Within HSE06, SrRu2O6 (P-31m, no. 162) is found to have an atomic volume of 13.6 Å³/atom.